Formula  Space group  Method  Remark  Enthalpy of mixing ΔH$_{mix}$ from the I$\bar{4}$2m end members Cd$_2$SnSe$_4$ and Cd$_2$SnS$_4$ [meV atom⁻¹]
SnCd$_2$Se$_3$S  Cm  optPBE-vdW  doubtful: it includes the strain energy of another functional's geometry  1.791
Cd4Sn2SeS7  Pm  HSE06  -  1.379
Cd4Sn2Se3S5  Pm  optPBE-vdW  doubtful: it includes the strain energy of another functional's geometry  1.948